{"formula": "AgNO3", "sg": "P21212", "case": "(001) surface, 5.1 Å film", "xc": "DFT-r2SCAN", "electron affinity [eV]": 4.11}
{"formula": "Sn3S4Se2", "sg": "C2/m, no. 12", "case": "isolated sheet, layer number N = 1", "xc": "DFT (LDA)", "electron affinity [eV]": 5.33}